Simulation summary

When Ga at the symmetric Σ17 [001] tilt grain boundary with (530) boundary plane in bcc Mo (0.87 nm² per solute atom) is calculated with r²SCAN (remark: this method missed its lab check), the min E_seg vs. substitutional solute in bulk Mo (E_seg < 0: segregation favored) is -0.47 eV.